Computed values

| compound | space group | case | functional | ¹⁷O principal hyperfine coupling constant (smallest in magnitude) [MHz] | ¹⁷O A-tensor eigenvalue of intermediate magnitude [MHz] | oxygen-17 hyperfine interaction tensor eigenvalue farthest from zero [MHz] | core correction A$_{1c}$ to the ¹⁷O Fermi-contact hyperfine coupling [MHz] |
|---|---|---|---|---|---|---|---|
| alpha-Al$_2$O$_3$ | No. 167 | Ca-Cu pair (Ca$_{\mathrm{Al}}$–Cu$_{\mathrm{i}}$), charge +2, spin 1, about C1 symmetry, nucleus: O with 4 Al at 1.90 to 2.14 Å and 1 Cu at 1.92 Å, 1.92 Å from the atom with the most spin | HSE06 | -4.50 | -4.57 | -47.4 | 11.2 |